The (001) surface plane of NiCu₂Al₆ [I4/mmm] (non-spin-polarized) was studied in r2SCAN, where its surface formation energy equals 1.6 J m-2.